Calculated properties

compound	system	functional	remark	result
single Co adatom at a close-packed step of fcc Co(100)	-	RPBE	the same calculation in r2SCAN+rVV10 missed its lab check on metal adatoms	adsorption energy at the step's foot, from the free atom (negative if bound) -4.015 eV
GaN	Be-Ca pair (Be_Ga–Ca_Ga), overall spin moment 0 μB when the defect charge is 0, 1 μB when it is -1	r²SCAN	from an extrapolated curve; such values missed their lab check	relaxation energy (charge 0, from the geometry of charge -1) 0.77 eV; relaxation energy (charge -1, from the geometry of charge 0) 3.13 eV
hydroxyl-covered β-Ga2O3(010) surface bearing 5.8 terminal and 5.8 bridging OH groups nm⁻²	reaction O-H* + O-GaCl2* → (O)2GaCl* + HCl (later ligand exchange; following O-H* + GaCl3 → O-GaCl2* + HCl; the grafted Ga is bonded to one O and two OH of the surface), A = 1.37 nm² per surface cell	r2SCAN+rVV10	this method missed its lab check on barriers; a lower path may exist; the saddle may be that of another motion	activation barrier 1.48 eV; reverse barrier (from the adsorbed products) 0.11 eV; overall barrier (largest rise from any state to a later one, desorption included) 1.81 eV
gaseous AlHF	name: fluorohydridoaluminium	binary-encounter-Bethe (BEB) theory on G0W0 levels//ωB97X-D3(BJ)	not checked against measurements	total electron-impact ionization cross section at 10 eV 0.172 Å²; total electron-impact ionization cross section at 12 eV 0.441 Å²; total electron-impact ionization cross section at 15 eV 0.928 Å²; total electron-impact ionization cross section at 20 eV 2.01 Å²; total electron-impact ionization cross section at 30 eV 3.40 Å²; total electron-impact ionization cross section at 50 eV 4.41 Å²